Simulation summary

| compound | space group | functional | result |
|---|---|---|---|
| BrI3Na4 | P2/c | r2SCAN+rVV10 | mean Bader basin volume (Na) 10.0 Å³; mean Bader basin volume (I) 54.0 Å³; mean Bader basin volume (Br) 45.6 Å³ |
| Ca2VO4 | Pbam | r2SCAN+U | mean Bader basin volume (Ca) 11.3 Å³; mean Bader basin volume (V) 7.3 Å³; mean Bader basin volume (O) 13.3 Å³ |
| LaPt4Y2 | Immm | r2SCAN meta-GGA | mean Bader basin volume (La) 20.9 Å³; mean Bader basin volume (Y) 14.9 Å³; mean Bader basin volume (Pt) 26.7 Å³ |
| Br3ITa | Immm | r2SCAN+rVV10 | mean Bader basin volume (Ta) 13.8 Å³; mean Bader basin volume (I) 40.1 Å³; mean Bader basin volume (Br) 33.6 Å³ |
| ClCsO3U | P2_1/m | r2SCAN meta-GGA | mean Bader basin volume (Cs) 36.5 Å³; mean Bader basin volume (U) 15.3 Å³; mean Bader basin volume (O) 16.6 Å³; mean Bader basin volume (Cl) 33.4 Å³ |
| BeCl4GaK | P2_1/m | r2SCAN+rVV10 | mean Bader basin volume (K) 20.2 Å³; mean Bader basin volume (Be) 1.8 Å³; mean Bader basin volume (Ga) 25.5 Å³; mean Bader basin volume (Cl) 31.2 Å³ |
| K4(H3AsO4)(HSO4)2(SO4) | P-1 | r2SCAN meta-GGA | mean Bader basin volume (K) 19.8 Å³; mean Bader basin volume (H) 1.3 Å³; mean Bader basin volume (As) 8.0 Å³; mean Bader basin volume (S) 3.6 Å³; mean Bader basin volume (O) 17.8 Å³ |
| F8Hg2LiSr | P-1 | r2SCAN meta-GGA | mean Bader basin volume (Li) 3.7 Å³; mean Bader basin volume (Sr) 16.0 Å³; mean Bader basin volume (Hg) 17.1 Å³; mean Bader basin volume (F) 14.7 Å³ |
| Si2TiZr2 | P4/mbm | r2SCAN meta-GGA | mean Bader basin volume (Zr) 15.6 Å³; mean Bader basin volume (Ti) 13.7 Å³; mean Bader basin volume (Si) 21.9 Å³ |
| AlMoP | I4mm | r2SCAN meta-GGA | mean Bader basin volume (Mo) 18.0 Å³; mean Bader basin volume (Al) 6.6 Å³; mean Bader basin volume (P) 17.0 Å³ |
| YRh2Zn4 | P42/mnm | r2SCAN meta-GGA | mean Bader basin volume (Y) 15.4 Å³; mean Bader basin volume (Rh) 21.6 Å³; mean Bader basin volume (Zn) 13.7 Å³ |
| Mg3Al2 | Cmmm | r2SCAN meta-GGA | mean Bader basin volume (Mg) 11.8 Å³; mean Bader basin volume (Al) 32.4 Å³ |